| compound | space group | theory | remark | formation enthalpy [eV/atom] |
|---|---|---|---|---|
| AlPbCuAs2 | Pmmm | DFT (LDA) | - | 0.22 |
| PbSi2N4 | Cc | DFT-PBEsol | doubtful: it includes the strain energy of another functional's geometry | -0.27 |
| ScBAl2N4 | Pm | PET-OMat-S (machine-learned potential) | - | -1.21 |
| ordered Zr0.25Hf0.75O2 | Pmm2 | MACE-MPA-0 (machine-learned potential) | - | -3.55 |
| Nb3HfO8 | R-3m | DFT-PBEsol | - | -2.68 |
| FeHfH2 | Cmmm | DFT-PBEsol | doubtful | -0.32 |
| ordered GeS0.5Se0.5 | Pmn21 | DFT (r2SCAN) | doubtful: it includes the strain energy of another functional's geometry | -0.23 |
| Zr3Al3C5 | P63/mmc | DFT-PBE | - | -0.62 |
| PdCo2RuSi8 | Pmmm | DFT-PBEsol | - | -0.47 |
| ordered In0.25Ga0.5Al0.25Sb | Pmm2 | TPSS | doubtful: it includes the strain energy of another functional's geometry | -0.10 |
| Si4C | Imma | PW91 | doubtful: it includes the strain energy of another functional's geometry | 0.48 |
| NbSe2F | P212121 | SevenNet-l3i5 (machine-learned potential) | - | -1.20 |